Calculated properties

SnSe with 10^20.15 sodium dopant atoms per cubic centimetre, synthesized at 250 °C with the anion share set to 1 by VASP (PBEsol with hybrid band edges) → common logarithm of the number of holes per cubic centimeter 20.15, acceptor transition level relative to the VBM 0.00163 eV, log10 of the compensating charge concentration in cm⁻³ 16.74, supersaturation in energy terms 0.256 eV
GaSb with 10^20.1 zinc dopant atoms per cubic centimetre, synthesized at 400 °C with the anion share set to 0.7 by VASP (PBEsol with hybrid band edges) → common logarithm of the number of holes per cubic centimeter 20.10, common logarithm of the solubility per cubic centimeter 20.07, supersaturation in energy terms 0.0156 eV
zinc-doped GaAs with a dopant concentration of 10^17.9 cm⁻³, annealed at 425 °C after growth at 1000 °C, an anion share of 0.7 and a hydrogen partial pressure of 10^−1.5 bar by our DFT code (r2SCAN) → common logarithm of the number of holes per cubic centimeter 17.83, log10 of the compensating charge concentration in cm⁻³ 14.87, common logarithm of the solubility per cubic centimeter 20.83, supersaturation in energy terms -1.48 eV
CuScO2, doped with 10^19 cm⁻³ Mg, grown at 780 °C with anion share 0.75 and copper share 1 by HSE06 defect energies in mass-action equilibrium → common logarithm of the number of holes per cubic centimeter 18.21, supersaturation in energy terms -0.180 eV